First-principles data

At the HISS level, a C dangling bond (backed by three Si) near the interface of SiO2 on the polar faces of 4H-SiC (0.8 Å into the 4H-SiC from interface 2, the C face, (000-1), of 4H-SiC against SiO2, total charge 0, reaction: C-H + H2O → C-OH + H2) (remark: one path at one site in one model; an end point may not be fully relaxed; the path dips below its end; not checked against measurements) shows a reaction energy of 2.45 eV.
At the HSE06 level, a regular Hf-O bond near the interface of HfO2/nitrided SiO2 on Si(001) (1.1 Å into the amorphous SiO2 from interface 2, the first interface of SiO2 with HfO2, total charge 0, reaction: Hf-O + H2O → Hf-OH + H-O) (remark: one path at one site in one model; the end is hardly a minimum; not checked against measurements) shows a reaction energy of 2.17 eV.
At the r2SCAN level, an O vacancy near the interface of amorphous ZrO2 on amorphous Al2O3 (1.9 Å into the amorphous Al2O3 from interface 1, total charge +1, reaction: H in the O vacancy → the vacancy + H on a nearby anion) (remark: one path at one site in one model; the reactants have a lower arrangement; the products have a lower arrangement; not checked against measurements) shows a reaction energy of 1.12 eV.
At the r2SCAN level, oxygen vacancy near the a-Al2O3/a-InGaZnO4 interface (6.4 Å into the amorphous InGaZnO4 from interface 1, total charge 0, reaction: the O vacancy + H2 → 2 H on its cations) (remark: one path at one site in one model; an end point may not be fully relaxed; the path dips below its end; not checked against measurements) shows a reaction energy of 0.60 eV.
At the HSE06 level, a Si DB backed by three Si atoms near the Si(001)/SiO2 interface (0.7 Å into the Si from interface 2, total charge 0, reaction: Si• + H2 → Si-H + H) (remark: one path at one site in one model; the released atom ends up bonded, not free; an end point may not be fully relaxed; the path dips below its end; this method missed its lab check) shows a reaction energy of 0.12 eV.
According to HSE06, non-defect O atom near the interface of a-InGa3Zn2O8 with an a-Al2O3 overlayer (1.2 Å into the amorphous Al2O3 from interface 1, total charge +1, reaction: O-H → H on another O, sought towards the channel's middle) (remark: one path at one site in one model; the reactants have a lower arrangement; the products have a lower arrangement; not checked against measurements) has a reaction energy of -0.59 eV.
According to RPBE, a Si dangling bond (backed by three Si) near the interface of HfO2 on Si(001) (0.7 Å into the Si from interface 2, the lower (001) face of Si against HfO2, total charge 0, reaction: Si• + NH3 → Si-NH2 + H) (remark: one path at one site in one model; the released atom ends up bonded, not free; not checked against measurements) has a reaction energy of -0.08 eV.
At the r2SCAN level, regular Ga-O bond near the a-Al2O3/a-In3GaZn2O8 interface (0.4 Å into the amorphous Al2O3 from interface 1, total charge 0, reaction: Ga-O + NH3 → Ga-NH2 + H-O) (remark: one path at one site in one model; the products have a lower arrangement; not checked against measurements) shows a reaction energy of 1.50 eV.
According to HSE06, V_O near the interface of m-HfO2 (001) over amorphous SiO2 (2.2 Å into the amorphous SiO2 from interface 1, total charge 0, reaction: among the atoms of Si-Si + a free H atom, a step that breaks Si-Si and Si-O and forms Si-H) (remark: one path at one site in one model; not checked against measurements) has a reaction energy of -1.19 eV.
At the LC-ωPBE level, an N dangling bond (back-bonded to two Ga and one Al) near the Al2O3/Al0.25Ga0.75N(0001) interface (1.1 Å into the Al0.25Ga0.75N from interface 2, the N face, (000-1), of Al0.25Ga0.75N against Al2O3, total charge 0, reaction: N• + H2 → N-H + H) (remark: one path at one site in one model; the start was held apart, and is no minimum; not checked against measurements) shows a reaction energy of -0.66 eV.
According to HSE06, an O vacancy near the interface of amorphous HfO2 on amorphous In3GaZn2O8 (0.0 Å into the amorphous HfO2 from interface 2, total charge +1, reaction: H in the O vacancy → the vacancy + H on a nearby anion) (remark: one path at one site in one model; the reactants have a lower arrangement; the products have a lower arrangement; not checked against measurements) has a reaction energy of 1.13 eV.
At the HSE06 level, an O vacancy near the interface of Hf0.5Zr0.5O2/SiO2 on Si(001) (0.1 Å into the amorphous SiO2 from interface 2, the first interface of SiO2 with Hf0.5Zr0.5O2, total charge +2, reaction: H in the O vacancy + H on a nearby anion → the vacancy + H2) (remark: one path at one site in one model; not checked against measurements) shows a reaction energy of -0.81 eV.
According to HISS, a two-Si-backed N dangling-bond trap near the Si3N4-on-Si(001) interface (4.1 Å into the amorphous Si3N4 from interface 2, total charge 0, reaction: N• + H2 → N-H + H) (remark: one path at one site in one model; the start was held apart, and is no minimum; the H2 is bound to the site; the released atom ends up bonded, not free; a carrier stays in the bands, so the reacting atoms have another charge; not checked against measurements) has a reaction energy of -0.91 eV.
According to HSE06, unsaturated Si bond on an Si atom bonded to one Ge, one O and one Si near the interface of HfO2/SiO2 on Si0.75Ge0.25(001) with the in-plane lattice constant of Si (0.6 Å into the Si0.75Ge0.25 from interface 1, the upper (001) face of Si0.75Ge0.25 against SiO2, total charge 0, reaction: Si-H + NH3 → Si-NH2 + H2) (remark: one path at one site in one model; the molecule starts bonded to another atom; an end point may not be fully relaxed; the path dips below its end; the products have a lower arrangement; not checked against measurements) has a reaction energy of 2.73 eV.
According to HSE06, a Si dangling bond back-bonded to two O atoms and one Si atom near the SiO2/Si0.75Ge0.25(110) interface (Si0.75Ge0.25 strained to Si) (1.4 Å into the amorphous SiO2 from interface 1, total charge 0, reaction: Si-H → H in one of that atom's back bonds) (remark: one path at one site in one model; the bonds that change differ from those named; this method missed its lab check) has a reaction energy of 1.75 eV.
At the RPBE level, oxygen vacancy near the a-HfO2/a-InGa3Zn2O8 interface (0.7 Å into the amorphous InGa3Zn2O8 from interface 1, total charge 0, reaction: the O vacancy + H2 → 2 H on its cations) (remark: one path at one site in one model; an end point may not be fully relaxed; the products have a lower arrangement; not checked against measurements) shows a reaction energy of 1.06 eV.
At the HSE06 level, O vacancy in the vicinity of the a-InGaZnO4/a-SiO2 interface (model no. 2) (0.4 Å into the amorphous SiO2 from interface 1, total charge +2, reaction: H in the O vacancy + H on a nearby anion → the vacancy + H2) (remark: one path at one site in one model; not checked against measurements) shows a reaction energy of 1.91 eV.
According to HISS, an unsaturated bond on a Si atom bonded to three O atoms, close to the interface of SiO2 on Si0.5Ge0.5(001) strained to match Si (3.6 Å into the amorphous SiO2 from interface 2, total charge 0, reaction: Si• + H2O → Si-OH + H) (remark: one path at one site in one model; an end point may not be fully relaxed; the path dips below its start; the path dips below its end; not checked against measurements) has a reaction energy of -0.41 eV.
According to RPBE, a threefold-coordinated Si atom with one dangling bond and three N neighbours, near the interface between Si3N4 and the polar faces of GaN (5.1 Å into the amorphous Si3N4 from interface 2, the N face, (000-1), of GaN against Si3N4, total charge 0, reaction: Si• + HF → Si-F + H) (remark: one path at one site in one model; the start was held apart, and is no minimum; the path dips below its start; not checked against measurements) has a reaction energy of 0.04 eV.